Computed values

LDA+U, by the generalised Bloch theorem gives calcium-ferrite-type CaCr₂O₄ an energy lowering from the most stable collinear to a spiral spin structure, calculated with generalised Bloch boundary conditions of 2.6 meV per magnetic atom and a spin-spiral period from the generalized Bloch theorem of 10 angstrom.
LDA, by the generalised Bloch theorem gives Mn₂NiSn [F-43m, no. 216] an energy lowering from the most stable collinear to a spiral spin structure, calculated with generalised Bloch boundary conditions of 0.0 meV per magnetic atom.